Q: What does r²SCAN give for PrPd2Ga2 in P4/nmm?
A: The formation energy is -0.85 eV/atom.

Q: What does r²SCAN give for the (010) surface plane of Sr5O2(AsO3)(AsO4) in P2_1 (remark: perhaps lowered by a distortion)?
A: The surface energy is 0.70 J/m2.

Task: estimate the r²SCAN result for Sc7N9 in P4/mmm.
Answer: magnetic moment 0.00 μB/atom

Task: estimate the r²SCAN result for GaAl(BO3)2 in Cc.
Answer: bulk modulus 67 GPa

Q: What does PET-MAD, on structures that it relaxed and DFT didn't give for NaTcO3(100) surface in Pnma (remark: on (100), next to O)?
A: The energy of H2's fragments side by side by a learned potential, which relaxed the structures is 1.97 eV.

Q: What does r²SCAN+rVV10 give for Ag5Hf2F13 in P1?
A: The formation energy is -2.63 eV/atom.

Task: estimate the r²SCAN+U result for SrLa3MgCoO8 in Cm.
Answer: largest atomic moment 1.71 μB and magnetisation 0.12 T

Task: estimate the r²SCAN result for ZrIr2Zn(001) surface in Cmcm.
Answer: work function 4.71 eV

Q: What does HSE give for zinc-blende AlP in F-43m?
A: The calculated least direct gap is 4.20 eV.
In experiments on it, the smallest direct gap is 3.62 eV.

Task: estimate the r²SCAN+rVV10 result for K2Pt7In2Sn6 in P-3m1.
Answer: mean surface energy of the equilibrium shape 0.38 J/m², share of the equilibrium shape on its main form of face 70 %, flatness of the equilibrium shape 4.19, elongation of the equilibrium shape 1, sphericity of the equilibrium shape 0.65 and formation energy of a 5 nm particle -0.393 eV per atom

Q: What does r²SCAN give for NaAgBeSiS4(100) surface in I-4?
A: The surface energy is 0.42 J/m2.

Task: estimate the r²SCAN result for FeTeSe in P212121.
Answer: bulk modulus 54 GPa

Q: What does GGA-PBEsol give for Cu2Se in P4_32_12?
A: The formation energy is -0.04 eV/atom.
In the lab, Cu2Se (α) shows a formation enthalpy of -59.3 kJ/mol (298.15 K, direct synthesis calorimetry).

Task: estimate the DD-r²SCANH with spin-orbit coupling result for Ra2ZnTeO6 in P-3m1.
Answer: excess of the least direct gap over the band gap by DD-r2SCANH 0.00 eV

Task: estimate the HSE result for CuGaBPO6 in Cc.
Answer: formation energy -2.01 eV/atom

Task: estimate the r²SCAN result for ZnZr8N4(100) surface in I4/m.
Answer: work function 3.50 eV

Task: estimate the r²SCAN result for ordered Zr0.25Ti0.75O2 in C222.
Answer: formation energy -3.40 eV/atom

Task: estimate the r²SCAN result for Ni26IrPt4AuGe30BSb in Pm.
Answer: bulk modulus 148 GPa

Q: What does G0W0 with spin-orbit coupling give for ordered Hg0.125Cd0.875Te in F-43m?
A: The calculated band gap is 1.19 eV.

Task: estimate the HSE result for OsW11O36 in P4mm.
Answer: density 6.98 g/cm³ and energy above competing phases 24 meV/atom

Task: estimate the r²SCAN result for B2Se3(13-3) surface in Cc.
Answer: surface energy 0.33 J/m2

Task: estimate the r²SCAN result for Cm3TaO7 in C2221.
Answer: shear modulus 76 GPa and Young's modulus 193 GPa

Task: estimate the r²SCAN+rVV10 result for MgSnTe2 in P-3m1.
Answer: formation energy -0.59 eV/atom

Task: estimate the r²SCAN result for Ca2Si3O8 in P2_1/c.
Answer: bulk modulus 56 GPa